* C (space group Fd-3m), Co on C's site, net spin 1 μB at charge 0 and 2 μB at charge -1: HISS (remark: this method missed its lab check) transition level above valence band (0/-1) 3.50 eV, transition level below conduction band (0/-1) 2.52 eV
* baddeleyite-type hafnium oxide, complex formed by Si on the Hf site and W on the Hf site (Si<sub>Hf</sub>–W<sub>Hf</sub>), minimum-energy configuration at every charge state: r2SCAN meta-GGA (remark: not checked against measurements) transition level above valence band (+2/+1) 2.56 eV, pressure coefficient of the transition level's height above the valence band (+2/+1) 14 meV/GPa, pressure coefficient of the transition level's depth below the conduction band (+2/+1) -9 meV/GPa
* diamond cubic Si (space group Fd-3m), Pt on Si's site next to interstitial O, net spin 1 μB at charge +1 and 0 μB at charge 0: HSE06 hybrid DFT transition level above valence band (+1/0) 0.08 eV, transition level below conduction band (+1/0) 1.06 eV
* Mo-site Nb next to a S-site C in an unsupported 2H-MoS<sub>2</sub> monolayer: HSE06 hybrid DFT (remark: a charge is only barely stable; such values missed their lab check) transition level above valence band (+1/0) 0.07 eV, transition level below conduction band (+1/0) 2.15 eV, transition level relative to the vacuum level (+1/0) -6.30 eV
* monoclinic arsenic telluride, Ti on the As site (Ti<sub>As</sub>), 4i lattice site, nearest-neighbour shell of 6 Te atoms, mean separation 2.87 Å: DD-RSH-CAM (remark: spin-orbit coupling matters here, and is left out; less sure for a partly filled d or f shell; a charge may not be stable; this method missed its lab check) transition level above valence band (+1/0) 0.10 eV, transition level below conduction band (+1/0) 0.50 eV
* ordered Hf<sub>0.5</sub>Zr<sub>0.5</sub>O<sub>2</sub> (space group Pc), complex formed by C on the O site and Ga on the Hf site (C<sub>O</sub>–Ga<sub>Hf</sub>), ordered alloy, lowest-energy configuration for each charge state: HSE06 hybrid DFT (remark: its two charges lie on unlike sites or axes; not checked against measurements) transition level above valence band (+3/+1) 3.05 eV, pressure coefficient of the transition level's height above the valence band (+3/+1) -14 meV/GPa, pressure coefficient of the transition level's depth below the conduction band (+3/+1) 25 meV/GPa
* rhombohedral antimony telluride (space group R-3m), Ca on the Sb site (Ca<sub>Sb</sub>): r2SCAN+rVV10 with HSE06 band edges + a hydrogenic model with r2SCAN's band mass (remark: an unsure finite-size correction; spin-orbit coupling matters here, and is left out; this method missed its lab check) transition level above valence band (0/-1) 0.00 eV, transition level below conduction band (0/-1) 0.43 eV
* ZnSe (zinc selenide), Pt interstitial defect (Pt<sub>i</sub>): r2SCAN with HSE06 band edges (remark: a lower state may be missing; spin-orbit coupling matters here, and is left out; less sure for a partly filled d or f shell; the host's gap may be too narrow) transition level above valence band (+1/0) 0.62 eV, transition level below conduction band (+1/0) 1.80 eV
* free-standing 1T-HfS<sub>2</sub> monolayer with an B interstitial inside the layer: r2SCAN+rVV10 (remark: the same atoms are lower as another defect; such values missed their lab check) transition level above valence band (+2/+1) 0.44 eV, transition level below conduction band (+2/+1) 1.19 eV, transition level relative to the vacuum level (+2/+1) -6.27 eV
* Zr_Pt point defect in suspended monolayer 1T-PtSe<sub>2</sub>: dielectric-dependent range-separated hybrid r2SCAN (remark: a charge is only barely stable; such values missed their lab check) transition level above valence band (0/-1) 2.34 eV, transition level below conduction band (0/-1) 0.13 eV, transition level relative to the vacuum level (0/-1) -4.10 eV
* sapphire (alumina), complex formed by Y on the Al site and Zr on the Al site (Y<sub>Al</sub>–Zr<sub>Al</sub>), minimum-energy configuration at every charge state: r2SCAN meta-GGA (remark: its two charges lie on unlike sites or axes; not checked against measurements) transition level above valence band (0/-1) 6.11 eV, pressure coefficient of the transition level's height above the valence band (0/-1) 21 meV/GPa, pressure coefficient of the transition level's depth below the conduction band (0/-1) 29 meV/GPa
* β-Si3N4 (space group P63/m), interstitial H next to interstitial H, net spin 1 μB at charge -1 and 0 μB at charge -2, in a metastable form at charge -1: HSE06 hybrid DFT (remark: one charge is never the lowest (negative U); the pair isn't bound at some charges) transition level above valence band (-1/-2) 2.50 eV, transition level below conduction band (-1/-2) 3.26 eV
* GaN (gallium nitride), complex formed by Ge on the Ga site and a N-site vacancy (Ge<sub>Ga</sub>–V<sub>N</sub>), net magnetization 1 μB (q = +1), 0 μB (q = 0): HSE06 hybrid DFT transition level above valence band (+1/0) 2.47 eV, transition level below conduction band (+1/0) 0.74 eV
* 4H-silicon carbide, Nb on the Si site (Nb<sub>Si</sub>), minimum-energy configuration at every charge state: HSE06 hybrid DFT (remark: not checked against measurements) transition level above valence band (+1/0) 2.09 eV, pressure coefficient of the transition level's height above the valence band (+1/0) 9 meV/GPa, pressure coefficient of the transition level's depth below the conduction band (+1/0) -7 meV/GPa
* monoclinic zirconia, Zn on the Zr site (Zn<sub>Zr</sub>), net magnetization 1 μB (q = -1), 0 μB (q = -2): r2SCAN meta-GGA (remark: one charge is never the lowest (negative U); this method missed its lab check) transition level above valence band (-1/-2) 0.41 eV, transition level below conduction band (-1/-2) 3.74 eV
* monoclinic gallium oxide, complex formed by C on the O site and a H interstitial defect (C<sub>O</sub>–H<sub>i</sub>), on O bonded to 3 Ga at 1.91 Å on average, magnetization 1 μB per cell at charge +2 and 0 μB per cell at charge +1, not the lowest-energy form at charge +1: DD-r2SCAN (remark: it has rearranged away from the named sites; one charge is never the lowest (negative U)) transition level above valence band (+2/+1) 2.77 eV, transition level below conduction band (+2/+1) 2.77 eV